[r2SCAN with HSE06 band edges] tetragonal ordered ZnSe0.5S0.5 (space group P-4m2), Se-on-Zn antisite (SeZn): number of unpaired electrons (q = +2) = 0.00, number of unpaired electrons (q = +1) = 1, number of unpaired electrons (q = 0) = 0.00, number of unpaired electrons (q = -1) = 1, number of unpaired electrons (q = -2) = 0.00
[r2SCAN] CsCl-type RuAl, dilute solid solution of manganese (remark: it replaces Al; with a chemical potential of -1.42 eV for the replaced atom): heat of solution ΔH_sol from the pure element = -0.46 eV
[HSE06] α-Al2O3 (space group R-3c), vacancy–Zn complex (VAl–ZnAl) (remark: Zn_Al–v_Al(0) can rearrange into a lower defect; Zn_Al–v_Al can rearrange into a lower defect; the host may rearrange around v_Al(+1); v_Al can rearrange into a lower defect): pair binding energy (energy cost of separating the pair) for (Zn_{Al}–V_{Al})^0 from Zn_{Al}^- + V_{Al}^+ = 0.62 eV
[HSE06] tetragonal PtGaTaO6 (space group P42nm), (100) facet, terminated by 3 O over PtGaTa, from the bulk band edges: conduction band minimum below the vacuum level = 5.9 eV